Computed values

Calculations on ordered Mg₀.₂₅Cd₀.₇₅S [No. 156] (uniaxially strained by +3% along [0001], zero transverse strain) with HSE06 hybrid DFT yield a calculated direct gap E_g,dir of 2.376 eV, an elastic strain energy of 6.411 meV/atom and a uniaxial stress (tension positive) of 2.740 GPa.